First-principles data

Task: estimate the r2SCAN ΔSCF on r2SCAN+rVV10 geometries result for an F atom (bonded to Hf of the surface) of reacted MoF6 (split into F5Mo (on Hf and O) and F (on Hf)) on pristine (-111) facet of m-HfO2 (surface coverage 0.76 nm⁻²) (remark: its lab check passed, but had no case like this; other products may be lower).
Answer: F 1s core-level binding energy (CLBE, from the surface's pre-adsorption vacuum level, aligned to one measured peak) 689.09 eV

Task: estimate the PBEsol ΔSCF on r2SCAN+rVV10 geometries result for a surface F atom (bonded to Al; 0.3 Å above the adsorbate-free surface's top heavy atom) beside intact adsorbed aniline on Al2O3 (amorphous, 7.2 surface F per nm²) (surface coverage 0.90 nm⁻²) (remark: its lab check passed, but had no case like this; one small patch, and a learned potential made the glass; the surface is metastable, as it has a lower form; a bond of the surface opens).
Answer: F 1s core-level binding energy (CLBE, from the surface's pre-adsorption vacuum level, aligned to one measured peak) 691.34 eV

Q: What does RPBE ΔSCF on r2SCAN+rVV10 geometries give for an F atom (bonded to W; one of 4 alike) of intact adsorbed WF6 on half-monolayer (2×1) phase of O in triply coordinated sites on Mo(110) (surface coverage 0.89 nm⁻²) (remark: its lab check passed, but had no case like this)?
A: The F 1s XPS peak position on a Fermi-referenced binding-energy scale calibrated with one measured line is 684.33 eV.

Task: estimate the r2SCAN ΔSCF on r2SCAN+rVV10 geometries result for an F atom (bonded to C) of intact adsorbed CF2 on bare Ru(0001) (coverage 0.99 per nm²) (remark: its lab check passed, but had no case like this).
Answer: F 1s XPS peak position on a Fermi-referenced binding-energy scale calibrated with one measured line 685.52 eV